Calculated properties

Within ωB97X-D3(BJ), gaseous CrI3⁻ (quintet, anion of: chromium triiodide) is found to have a shortest Cr-I distance (center to ligand) of 2.589 Å, a longest Cr-I distance (center to ligand) of 2.609 Å, a smallest I-Cr-I angle of 110 degrees and a largest I-Cr-I angle of 139 degrees.